Simulation summary

## Zn2MgO3 [I4/mmm], (001) biaxial strain, ε = +1.6%
r²SCAN results
κl,avg (300 K): 11.30 W/m·K
phonon thermal conductivity perpendicular to the c-axis at room temperature: 12.41 W/m·K
κl,avg (300 K, no isotope scattering): 11.43 W/m·K

## wurtzite ZnS [P63mc], -1.6% axial strain in the [11-20] direction
r²SCAN results
κl,avg (300 K): 37.75 W/m·K
phonon thermal conductivity perpendicular to the c-axis at room temperature: 37.33 W/m·K
c-axis lattice thermal conductivity at room temperature: 38.60 W/m·K
κl,avg (300 K, no isotope scattering): 42.15 W/m·K
measured: unstrained ZnS (cubic, F-43m): thermal conductivity 0.27 W/(cm K) (300 K); unstrained ZnS (wurtzite, P63mc): thermal conductivity 27 W/(m K) (in the basal plane); unstrained ZnS (zincblende, F-43m): thermal conductivity 26.4 W/(m K) (273 K, natural mineral)

## Al3As2Sb [P3m1], under 2 GPa
PET-MAD-S 1.6 (machine-learned potential) results
κl,avg (300 K): 28.38 W/m·K
phonon thermal conductivity perpendicular to the c-axis at room temperature: 33.88 W/m·K
c-axis lattice thermal conductivity at room temperature: 17.36 W/m·K
κl,avg (300 K, no isotope scattering): 28.62 W/m·K

## AlInPAs [Pmm2], (001) biaxial strain, ε = +2%
PET-OMAD-S (machine-learned potential) results
κl,avg (300 K): 21.57 W/m·K
κl,avg (300 K, no isotope scattering): 21.62 W/m·K

## GaCu2ScO4 [P-3m1], under 4 GPa
PET-OMat-S+D3(BJ) (machine-learned potential) results
κl,avg (300 K): 9.185 W/m·K
phonon thermal conductivity perpendicular to the c-axis at room temperature: 9.372 W/m·K
c-axis lattice thermal conductivity at room temperature: 8.812 W/m·K
κl,avg (300 K, no isotope scattering): 9.254 W/m·K

## Zn3MgS2Se2 [P3m1]
r²SCAN results
remark: doubtful
κl,avg (300 K): 12.95 W/m·K
c-axis lattice thermal conductivity at room temperature: 9.799 W/m·K
κl,avg (300 K, no isotope scattering): 13.53 W/m·K

## pyrite-type MgO2, (001) biaxial strain, ε = -1%
PET-OMat-S (machine-learned potential) results
κl,avg (300 K): 30.19 W/m·K
κl,avg (300 K, no isotope scattering): 31.54 W/m·K

## zircon-type YAsO4
PET-OMat-S (machine-learned potential) results
κl,avg (300 K): 10.41 W/m·K
phonon thermal conductivity perpendicular to the c-axis at room temperature: 8.291 W/m·K
c-axis lattice thermal conductivity at room temperature: 14.65 W/m·K
κl,avg (300 K, no isotope scattering): 10.42 W/m·K